Simulation summary

## ZnCCo3 (space group Pm-3m)
revPBE results
magnetic moment: 0.2 μ_B/atom

## Ni₂MnFe (space group No. 187), 2 + 2 superlattice
WC results
magnetic moment: 0.7 μ_B/atom

## ErSc (space group No. 187)
r2SCAN+D3(BJ)-ATM results
magnetic moment: 2.0 μ_B/atom

## NaCuIn2I8 (space group P3m1), 2 + 2 superlattice
PBE+D3(BJ) results
magnetic moment: 0.0 μ_B/atom

## ZrTiCr₂N₄ (space group No. 123), 1 + 1 superlattice
PBEsol results
magnetic moment: 0.7 μ_B/atom

## CoPtNi4Cu2 (space group P3m1), 1 + 1 superlattice
rSCAN results
magnetic moment: 0.6 μ_B/atom

## PdIrCo₄Pt₂ (space group No. 10), 1 + 1 superlattice
PBE results
magnetic moment: 1.1 μ_B/atom

## Ni2In-type MnNiGe
PBE results
magnetic moment: 1.0 μ_B/atom

## MnNiAs (space group No. 25)
PBE results
magnetic moment: 0.7 μ_B/atom

## ferrous bromide (FeBr₂), isolated sheet, two layers, parallel, Br over a deeper Br
PBE results
magnetic moment: 1.3 μ_B/atom

## MnCo₂Ni (space group No. 156)
PBEsol results
magnetic moment: 0.6 μ_B/atom

## MnFe₂Co (space group No. 187)
revPBE results
remark: doubtful
magnetic moment: 0.7 μ_B/atom

## strontium manganese trioxide (SrMnO₃) (space group No. 194)
TASK results
magnetic moment: 0.6 μ_B/atom

## AlFe₂ (space group No. 227)
PBEsol results
magnetic moment: 1.0 μ_B/atom

## vanadium(IV) telluride (VTe₂), isolated sheet, two layers, parallel, Te over Te
LDA results
magnetic moment: 0.2 μ_B/atom

## vanadium(IV) sulfide (VS₂), isolated sheet, two layers, parallel, S over V
LDA results
magnetic moment: 0.0 μ_B/atom